DFT results

DFT (PBEsol) run on YAg2Sn (space group Fm-3m) finished: density of states within about 0.2 eV of the Fermi level = 0.331 states/eV per atom, mean Fermi velocity = 8.290 10⁵ m/s, shear modulus (Hill average) = 18.70 GPa, Young's modulus (Hill average) = 52.32 GPa, elastic constant C11 = 92.96 GPa, elastic constant C12 = 83.19 GPa